Calculated properties

LDA run on trigonal CrRe2 (P-3m1, trigonal), -1.2% biaxial strain in the (10-10) plane finished: electronic density of states near the Fermi level (within about 0.2 eV) = 1.074 states/eV per atom, energy difference ΔE with respect to the unstrained lattice = 6.861 meV per atom, average of the two in-plane principal stresses (tension taken as positive) = -7.034 GPa
PBE+U run on tetragonal MoO6Te (P4/mmm, tetragonal), at 2.5 GPa finished: electronic density of states near the Fermi level (within about 0.2 eV) = 0.113 states/eV per atom
WC run on orthorhombic GeSiVZr (Pmm2, orthorhombic), at 10 GPa finished: electronic density of states near the Fermi level (within about 0.2 eV) = 0.516 states/eV per atom
PBE run on ZrGa2-type Al2Ti, +1.5% biaxial strain in the (001) plane finished: electronic density of states near the Fermi level (within about 0.2 eV) = 0.459 states/eV per atom, energy difference ΔE with respect to the unstrained lattice = 4.752 meV per atom, average of the two in-plane principal stresses (tension taken as positive) = 2.998 GPa
rev-vdW-DF2 run on SnReSe4 (P-3m1), at 0.5 GPa finished: electronic density of states near the Fermi level (within about 0.2 eV) = 0.463 states/eV per atom, degree of spin polarisation around E_F = 51.20 %, largest atomic spin magnetic moment = 0.868 μ_B
WC run on tetragonal Ag2InSn (P4/mmm, tetragonal) finished: electronic density of states near the Fermi level (within about 0.2 eV) = 0.327 states/eV per atom, average electron speed at the Fermi level = 11.57 10⁵ m/s
r²SCAN run on B1 indium(III) arsenide finished: electronic density of states near the Fermi level (within about 0.2 eV) = 0.546 states/eV per atom, average electron speed at the Fermi level = 7.835 10⁵ m/s, G_Hill = 33.78 GPa, E_VRH = 87.82 GPa, elastic stiffness constant C11 = 148.7 GPa, elastic stiffness constant C12 = 35.38 GPa [experimental value: InAs (F-43m): shear modulus 28 GPa, Young's modulus 76 GPa (polycrystal)]
PBEsol run on rhombohedral AsOZr2 (R-3m, rhombohedral), at 7.5 GPa finished: electronic density of states near the Fermi level (within about 0.2 eV) = 0.532 states/eV per atom, average electron speed at the Fermi level = 4.658 10⁵ m/s
PBE run on cubic Co4NbTi (F-43m, cubic) finished: electronic density of states near the Fermi level (within about 0.2 eV) = 1.502 states/eV per atom
PBEsol run on Mg3WS6 (Fm-3m) finished: electronic density of states near the Fermi level (within about 0.2 eV) = 0.525 states/eV per atom
BLYP run on HfMoN2 (P-6m2), +1.5% biaxial strain in the (0001) plane, other dimensions held finished: electronic density of states near the Fermi level (within about 0.2 eV) = 0.660 states/eV per atom, average electron speed at the Fermi level = 2.797 10⁵ m/s
PBEsol run on cubic gold (Au) (Fm-3m, cubic) finished: electronic density of states near the Fermi level (within about 0.2 eV) = 0.283 states/eV per atom, average electron speed at the Fermi level = 13.39 10⁵ m/s, G_Hill = 24.74 GPa, E_VRH = 70.90 GPa, elastic stiffness constant C11 = 194.5 GPa, elastic stiffness constant C12 = 167.0 GPa [experimental value: shear modulus 27 GPa (polycrystal, pure, annealed), Young's modulus 78 GPa (fcc), C11 196 GPa (single crystal), C12 159 GPa (fcc)]
LDA run on cubic AgAuO (F-43m, cubic) finished: electronic density of states near the Fermi level (within about 0.2 eV) = 1.043 states/eV per atom, average electron speed at the Fermi level = 1.413 10⁵ m/s
PBEsol run on trigonal Ge2MgSnTe5 (P3m1, trigonal) finished: electronic density of states near the Fermi level (within about 0.2 eV) = 0.612 states/eV per atom
WC run on orthorhombic ordered PtGe0.5Si0.5 (Pmc21, orthorhombic) finished: electronic density of states near the Fermi level (within about 0.2 eV) = 0.234 states/eV per atom
PBE run on rhombohedral C5Nb3TaW (R3m, rhombohedral) finished: electronic density of states near the Fermi level (within about 0.2 eV) = 0.364 states/eV per atom